Computed values

According to SevenNet-l3i5 (machine-learned potential), Sc2TiO [P6_3/mmc] (-1% biaxial strain in the (0001) plane) has a volume of 15.8 Å³ per atom.

According to BEEF-vdW, AgCo4Ni3 [P3m1] has a volume of 12.0 Å³ per atom.

According to DFT-HSE06, Na3Ag3As2 [R-3m] (+3.6% uniaxial strain along [1-100]) has a computed band gap of 0.87 eV.

At the BEEF-vdW level, In3GaAl3Sb7 [R3m] shows a computed band gap of 0.00 eV.